Simulation summary

crystal; symmetry; functional; remark; ΔE_f [eV/atom]
Nb4Co6SiGe; P-6m2; r2SCAN; -; -0.30
AgPt2Ru3; Cm; PET-OMat-S (machine-learned potential); -; 0.17
AsSeCl; C2/m; PBEsol+D3; -; -0.49
HfCu2Se3; P2_1/m; mBEEF; doubtful: it includes the strain energy of another functional's geometry; -0.74
In2PtSc; Cmcm; PET-MAD-S 1.6 (machine-learned potential); -; -0.76
BiGa4In; F-43m; PBEsol; -; 0.07
TaMo3Ge4Si4; Pm; PET-OMAD-S (machine-learned potential); -; -0.38
Cu2Ti3O; P4_132; LDA; doubtful: it includes the strain energy of another functional's geometry; -1.16
Cd2GeSiP4; I-4; HSE06; -; -0.21
KCdSbCl6; P312; N12; doubtful: it includes the strain energy of another functional's geometry; -1.18
Ga7P3As4; R3m; mBEEF; doubtful: it includes the strain energy of another functional's geometry; -0.43
Sc5YC2; C2/m; PET-OMAD-S (machine-learned potential); -; -0.31
ZnNiCoTi; I-4m2; PBEsol; -; -0.40
Ru3NbTa; Cmcm; PBEsol; -; -0.15
Pt3Rb2Se4; Fmmm; WC; -; -0.65
Co2Fe2Mn; Fmmm; r2SCAN; -; 0.01